C3 Cs3 I1 O9 Pb2 (#12) | DFT-r2SCAN | elastic constant (C44) 6.8 GPa | elastic constant (C55) 6.9 GPa | elastic constant (C66) 7.8 GPa | elastic constant (C15) 0.4 GPa | elastic constant (C25) -0.9 GPa | elastic constant (C35) -5.1 GPa
As2 Mg3 (#167) | DFT-r2SCAN | elastic constant (C11) 115 GPa | elastic constant (C12) 43.9 GPa | elastic constant (C13) 28.7 GPa | elastic constant (C33) 61.6 GPa | elastic constant (C44) 25.6 GPa | elastic constant (C14) 2.2 GPa
F10 Nb1 Sb1 (#2) | r2SCAN+rVV10 | elastic constant (C24) -0.6 GPa | elastic constant (C25) -3.4 GPa | elastic constant (C26) 0.1 GPa | elastic constant (C34) 1.3 GPa | elastic constant (C35) 2.1 GPa | elastic constant (C36) 1.1 GPa
Ga1 Pt4 Y2 Zn3 (#115) | DFT-r2SCAN | elastic constant (C11) 147 GPa | elastic constant (C12) 120 GPa | elastic constant (C13) 128 GPa | elastic constant (C33) 181 GPa | elastic constant (C44) 29.2 GPa | elastic constant (C66) 46.2 GPa